Computed values

| compound | space group | case | functional | remark | result |
|---|---|---|---|---|---|
| CoP | P21/c | - | DFT (r2SCAN) | - | bulk modulus 195 GPa |
| KAcO2 | R-3m | - | DD-r²SCANH with spin-orbit coupling | - | excess of the least direct gap over the band gap by DD-r2SCANH 0.51 eV |
| Pb2Lu2Bi4O11 | Cm | - | r²SCAN+U | - | net magnetic moment 0.00 μB per atom |
| Ga<sub>2</sub>Ge<sub>2</sub>S<sub>5</sub>(101) surface | Pna2<sub>1</sub> | - | DFT (r2SCAN) | may be polar | surface energy 0.48 J/m² |
| W<sub>8</sub>MnAl | Cmmm | - | DFT (r2SCAN) | - | largest atomic moment 3.05 μB; magnetisation 0.00 T; size of the spin polarisation at Fermi level 0.00 %; lead of parallel spins over the best other order -55 meV per magnetic atom |
| BaAl<sub>4</sub> | I4/mmm | - | DFT (r2SCAN) | - | spin polarisation of the current, negative for the minority spin 0.00 %; lowest plasma frequency of any direction 2.25 eV; highest plasma frequency of any direction 4.43 eV; resistivity times mean free path 26.6 10⁻¹⁶ Ω m²; resistivity times mean free path, along the best axis 20.7 10⁻¹⁶ Ω m²; resistivity times mean free path, along the worst axis 62.6 10⁻¹⁶ Ω m² |
| Ti2Cu2GeSi | Pmn21 | (120) surface | DFT (r2SCAN) | - | adsorption energy of H by r2SCAN -0.63 eV |
| SrRh3O6 | P21/m | - | DFT (PBEsol) | the magnetic order is undecided | largest atomic moment 0.10 μB; magnetisation 0.03 T; size of the spin polarisation at Fermi level 8 %; lead of parallel spins over the best other order 2 meV per magnetic atom |
| RaMg2As2 | P-3m1 | - | DFT (r2SCAN) | - | density 5.01 g/cm³; energy above competing phases -106 meV/atom; cohesive energy 3.21 eV/atom |
| ilmenite NiTiO3 | R-3 | - | r²SCAN, with faces that a learned potential relaxed and DFT didn't | - | formation energy of a 5 nm particle, from slabs that a learned potential relaxed and DFT didn't -2.363 eV per atom |
| Ag<sub>8</sub>Mn<sub>7</sub>HfF<sub>48</sub> | P-1 | - | r²SCAN+U | - | bulk modulus 32 GPa |
| YAlBr6 | P-1 | - | DFT (r2SCAN) | - | theoretical band gap 3.57 eV |
| UReB<sub>4</sub> | P2/m | - | DFT (r2SCAN) | - | largest atomic moment 1.62 μB; magnetisation 0.00 T; size of the spin polarisation at Fermi level 0.00 %; lead of parallel spins over the best other order -29 meV per magnetic atom |
| MgZnGaS<sub>3</sub>Cl | Pc | - | hybrid DFT (HSE06) | - | theoretical band gap 2.74 eV |
| Ca2HfO4 | P-62m | - | hybrid DFT (HSE06) | - | theoretical band gap 4.67 eV |
| Sc<sub>6</sub>Co<sub>16</sub>Si<sub>7</sub> | Fm-3m | - | DFT (r2SCAN) | - | formation energy -0.54 eV per atom |